HISS predicts that the (0 1 0) MgMnBi2S4Br2 surface in C2/m (t_film = 7.8 Å) (remark: not the ground state) has a net magnetic moment μ of 0.50 μB/atom.
MS-B86bl gives DyPd2Sn in Fm-3m a net magnetic moment μ of 1.21 μB/atom.
HSE06 hybrid DFT gives the (1 1 0) surface plane of Mn-Rh-Ni-Ga compound MnRhNiGa in F-43m (t_film = 6.2 Å) a net magnetic moment μ of 1.34 μB/atom.
DFT-LDA gives the V-Mn-Ga compound VMn2Ga in Fm-3m (remark: doubtful) a net magnetic moment μ of 0.50 μB/atom. Experiment gives VMn2Ga (Fm-3m) a saturation moment per atom of 0.47 μB (L21, at 4.2 or 5 K).
HISS gives manganese bismuth sulfide (MnBiS2) in C2/m a net magnetic moment μ of 1.04 μB/atom.
HSEsol predicts that CmO in Fm-3m (remark: not the ground state) has a net magnetic moment μ of 3.43 μB/atom.
DFT (PBEsol) gives the (1 0 0) surface plane of Ru-Ir-Co compound Ru2Ir3Co2 in C2/m (t_film = 4.3 Å) a net magnetic moment μ of 0.56 μB/atom.
HSE06 hybrid DFT predicts that the (1 1 0) surface plane of Ti-Pd compound Ti3Pd2 in P4/mmm (t_film = 6.0 Å) has a net magnetic moment μ of 0.64 μB/atom.